Computed values

Q: What does r²SCAN give for MgSn2 (space group P-62m, No. 189)?
A: The density of states within about 0.4 eV of the Fermi level is 0.470 states/eV per atom.

Task: estimate the PBEsol result for Nb substituting for Mo in WMoSn (space group I4/mmm) (1 in 10).
Answer: density of states within about 0.4 eV of the Fermi level 0.428 states/eV per atom